Computed values

| Formula | Case | Method | Remark | Result |
|---|---|---|---|---|
| near-interfacial V_O in an amorphous La₂O₃/HfO₂ bilayer, both layers amorphous | 5.8 Å into the amorphous La2O3 from interface 2, at a site bonded to 4 La | HSE06 | one site in one model; the glass itself may hold the carrier; a lower electronic state wasn't relaxed; includes a wider rearrangement of the stack; not converged with the cell's size; this method missed its lab check; includes rebonding | vertical defect level above the valence band edge of amorphous La₂O₃, charge state +1 to 0 4.80 eV; Franck-Condon relaxation energy in charge state 0 after the vertical transition from +1 1.08 eV; vertical defect level above the valence band edge of amorphous La₂O₃, charge state 0 to +1 3.13 eV; Franck-Condon relaxation energy in charge state +1 after the vertical transition from 0 0.59 eV; mass-weighted structural difference between the equilibrium geometries in charge states +1 and 0 21.2 amu^½ Å |
| interstitial H near the interface of amorphous La2O3 on amorphous SiO2 | 3.1 Å into the amorphous La2O3 from interface 1, bonded to 1 La + 1 O at charge +1, bonded to 3 La at charge -1 | HSE06 | one site in one model; a metastable level; the H stays a proton, with its electrons on the stack's own atoms; this method missed its lab check; includes rebonding | vertical defect level above the valence band edge of amorphous La₂O₃, charge state 0 to -1 4.89 eV; Franck-Condon relaxation energy in charge state -1 after the vertical transition from 0 2.27 eV; vertical defect level above the valence band edge of amorphous La₂O₃, charge state -1 to 0 0.05 eV; Franck-Condon relaxation energy in charge state 0 after the vertical transition from -1 2.57 eV; mass-weighted structural difference between the equilibrium geometries in charge states 0 and -1 23.9 amu^½ Å |